Calculated properties

Ru monomer on a pseudomorphic Ir monolayer supported on Ru(0001) by r²SCAN+rVV10 (remark: this method missed its lab check on metal adatoms; functionals disagree on its spin; the added element's arrangement is assumed) → atomic adsorption energy with respect to the isolated atom (negative means binding) -4.899 eV